First-principles data

## Sc3Ta2InB8Sb (P3m1)
DFT (r2SCAN) results
crystal density: 7.44 g/cm^3
cohesive energy: 6.29 eV per atom
DOS(E_F): 0.297 per eV per atom

## BaSc4Ir3Zn (P4/nmm)
DFT-PBEsol results
elastic shear modulus: 27 GPa
Young's modulus of elasticity: 67 GPa

## Al3CuP2Se2 (P-4m2)
DFT (r2SCAN) results
crystal density: 3.59 g/cm^3
energy relative to competing phases: 6 meV atom⁻¹
cohesive energy: 4.06 eV per atom

## CuPd3La4 (Pmm2), interstitial H (H_{i})
DFT (r2SCAN) results
difference in total cell magnetic moment (with minus without one interstitial H atom): 0.00 μ_B

## PbRu2Sc4Ba (Cmcm)
r2SCAN+rVV10 results
crystal density: 6.36 g/cm^3
energy relative to competing phases: 6 meV atom⁻¹
cohesive energy: 5.02 eV per atom
DOS(E_F): 0.46 per eV per atom

## ordered In0.875Al0.125S (Pm)
r2SCAN+rVV10 results
hydrogenic acceptor binding energy: 43.7 meV
hydrogenic acceptor radius: 11.7 angstrom
hydrogenic donor binding energy: 31.4 meV
effective donor Bohr radius a_D: 16.2 angstrom
ε_static (point-charge screening): 13.9

## Ni5Si3 (C2/c)
DFT (r2SCAN) results
crystal density: 7.03 g/cm^3
energy relative to competing phases: 26 meV atom⁻¹
cohesive energy: 5.13 eV per atom
DOS(E_F): 0.49 per eV per atom

## Y4Si3 (I-43d)
r2SCAN+rVV10 results
atomic volume: 24 Å3/atom

## BiSn2Sr (R-3m)
r2SCAN+rVV10 results
magnetic moment: 0.0 μB per atom

## TiO2 (titania) (P21/m), (100) surface plane
DFT (r2SCAN) results
E_surf: 0.4 J m⁻²
experiment: TiO2 (rutile, P42/mnm): mean surface energy = 2.2 J/m² (anhydrous surface)

## NiMg3LiO5 (Cm)
r2SCAN+U results
largest local moment: 0.96 μ_B
spontaneous magnetization: 0.00 T
energy of the lowest non-ferromagnetic order relative to the ferromagnetic state: -86 meV per magnetic atom

## Mn2GeC (P63/mmc), (10-12) surface
DFT (r2SCAN) results
E_surf: 1.4 J m⁻²

## ZnHf3O(150) (Cmcm)
DFT (r2SCAN) results
vacuum work function: 3.7 eV

## L21 VRu2Ge(211)
DFT (r2SCAN) results
vacuum work function: 4.3 eV

## ordered Na1.5Li0.5Mo3Se4(010) (P-1)
DFT (r2SCAN) results
E_surf: 0.4 J m⁻²

## Ir5Cs2O10 (C2/m)
DFT (r2SCAN) results
crystal density: 10.10 g/cm^3
energy relative to competing phases: 42 meV atom⁻¹
cohesive energy: 4.85 eV per atom
DOS(E_F): 0.30 per eV per atom